Computed values

## the gas-phase dissociative ionization e⁻ + Ta(NtBu)(NEtMe) → Ta(NtBu)⁺ + NEtMe + 2 e⁻
ωB97M-V//ωB97X-D3(BJ) results
remark: not checked against measurements; a ground state's spin is unsure; spin-contaminated
minimum energy thermochemically required for the reaction at 0 K: 10.54 eV

## gas-phase dissociative ionization e⁻ + ZnCl(NEtMe) → ZnCl⁺ + NEtMe + 2 e⁻
ωB97M-V//ωB97X-D3(BJ) results
remark: not checked against measurements
minimum energy thermochemically required for the reaction at 0 K: 11.75 eV

## gas-phase reaction e + NO₂ → NO + O⁺ + 2e
B2GP-PLYP-D3(BJ)//ωB97X-D3(BJ) results
remark: not checked against measurements
minimum energy thermochemically required for the reaction at 0 K: 16.75 eV

## gas-phase dissociative ionization e⁻ + TiH(NHMe)3 → TiH(NHMe)2 + NHMe⁺ (rearranged) + 2 e⁻
B2GP-PLYP-D3(BJ)//ωB97X-D3(BJ) results
remark: not checked against measurements
minimum energy thermochemically required for the reaction at 0 K: 9.75 eV

## the gas-phase ion-pair formation e⁻ + InCl2(NMe2) → InCl2⁻ + NMe2⁺ + e⁻
r2SCAN-D4//ωB97X-D3(BJ) results
remark: not checked against measurements; a ground state's spin is unsure; the ion is taken intact, though it has a lower isomer
minimum energy thermochemically required for the reaction at 0 K: 7.49 eV

## dissociation of an isolated HfHF₂ molecule into HfHF and F⁻ upon capture of a free electron
B2GP-PLYP-D3(BJ)//ωB97X-D3(BJ) results
remark: not checked against measurements
minimum energy thermochemically required for the reaction at 0 K: 3.75 eV

## gas-phase dissociative electron attachment e⁻ + 1,4-C6H4F2 → C6H4F⁻ (SMILES Fc1cc[c]cc1) + F, parent molecule: 1,4-difluorobenzene
r2SCAN-D4//ωB97X-D3(BJ) results
remark: not checked against measurements
minimum energy thermochemically required for the reaction at 0 K: 4.23 eV

## electron-impact ion-pair formation from gas-phase InBrI giving InBr⁺ and I⁻
ωB97M-V//ωB97X-D3(BJ) results
remark: not checked against measurements
minimum energy thermochemically required for the reaction at 0 K: 7.12 eV